First-principles data

| compound | symmetry | case | theory | result |
|---|---|---|---|---|
| Ce6WO12 | R-3 | - | HSE06 | computed bandgap energy 1.10 eV |
| ScMg2Ni | Cmcm | - | phonons alone in r²SCAN, at 300 K | electron mean free path λ at 300 K (r2SCAN) 5.3 nm |
| Li3CaGa2 | Cmcm | - | PBEsol | shear modulus G 21 GPa; Young modulus 52 GPa |
| scheelite-type YAsO4 | I41/a | - | r2SCAN | formation energy -2.61 eV/atom |
| ordered Hf0.5Ti0.5O2 | P21212 | temperature: 300, mass of: Ti, mass: 148.6 | Boltzmann equation in r²SCAN, with Ti's mass set to 148.6 | κ_l,avg (300 K, BTE, r2SCAN, mass of one element modified) 4.81 W/(m·K); largest principal value of the r2SCAN BTE lattice thermal conductivity tensor at 300 K with the mass of one element artificially altered 5.56 W/(m·K); r2SCAN BTE phonon thermal conductivity κ_ph in the direction of poorest heat conduction at 300 K, with one element assigned a different mass 3.64 W/(m·K); κ_L,max/κ_L,min at 300 K (r²SCAN, BTE, mass of one element modified) 1.53; r2SCAN BTE isotope-pure κ_ph at T = 300 K, averaged over directions, with one element assigned a different mass 4.83 W/(m·K); average phonon linewidth-to-frequency ratio at 300 K from the r2SCAN Boltzmann transport equation with the mass of one element modified 2.90 % |
| SrCaLaBiO6 | Pc | - | r²SCANh | computed bandgap energy 3.89 eV |
| La4PtIn12 | Im-3m | - | phonons alone in r²SCAN, at 300 K | electron mean free path λ at 300 K (r2SCAN) 10.6 nm |
| Ti2VC3 | P-3m1 | spin-orbit: if heavy | r2SCAN | α²F-weighted log-average phonon energy from r2SCAN, including any correction for SOC 38.4 meV; clean-limit London penetration depth (r2SCAN, with any spin-orbit correction) 58 nm; ξ_0 (clean limit, r2SCAN + any SOC correction) 123 nm; r2SCAN Fermi-surface spread of the superconducting gap Δ_k, including any spin-orbit correction 62 %; product λ⟨ω²⟩ of EPC constant and mean square phonon frequency in r2SCAN, with any SOC correction 1256 meV²; superconducting thermodynamic critical field B_c at T = 0 K 36 mT |
| Cu5Cr2O10 | P-1 | - | r²SCAN+U | largest atomic magnetic moment 0.67 μB; magnetisation μ_0M 0.00 T; magnetic energy difference ΔE = E_other − E_FM (lowest-energy other order) -74 meV per magnetic atom |
| NaSrCu | Cmcm | - | r²SCAN, quasi-harmonic to first order | α_V/3 at 300 K (r2SCAN) 29.7 ppm/°C; thermodynamic Gruneisen parameter γ_th at T = 300 K from the r2SCAN meta-GGA 0.89; (∂P/∂T)_V at 300 K (r2SCAN) 1.13 MPa/K |
| Sc2Pt4GaGe | P4/mmm | - | r2SCAN | volume 16.0 Å^3/atom |
| Na3VO4 | Pmn21 | - | r²SCAN+rVV10 | net magnetization 0.00 μB/atom |
| Zr10NiSnSb4 | I422 | - | the Boltzmann equation for a metal (on r²SCAN's electron-phonon coupling, with PBEsol's spin-orbit correction) | conduction-electron mean free path at 300 K calculated with r2SCAN plus any correction for spin-orbit interaction 2.9 nm; ρ_ph(300 K) from r2SCAN with any SOC correction 101.16 micro-ohm cm; r2SCAN resistivity of a square wire of width 8 nm at 300 K, including any spin-orbit correction 61.3 micro-ohm cm; electron transport relaxation time τ_tr at 300 K (Drude model, r2SCAN, incl. any SOC correction) 10.1 fs; ratio of the resistivity along the least conductive direction to that along the most conductive 3.80; minimum eigenvalue of the electron-phonon resistivity tensor ρ_e-ph at 300 K 51.47 micro-ohm cm |
| HfTiN | Cmmm | - | r²SCAN, intrinsic part, bands filled at 300 K | r2SCAN spin Hall conductivity with spin polarization parallel to the spin current 92 ħ/e S/cm; r2SCAN SHC -267 ħ/e S/cm |
| Y4PtTe | Pnma | - | r2SCAN | rms Fermi velocity 2.40 10⁵ m/s; unscreened plasma frequency along a 1.24 eV; ω_p,b 3.21 eV; ω_p (E ∥ c) 0.92 eV |
| Hf2CuSi4 (0 2 1) surface | Cmcm | - | r²SCAN+rVV10 | WF 4.69 eV |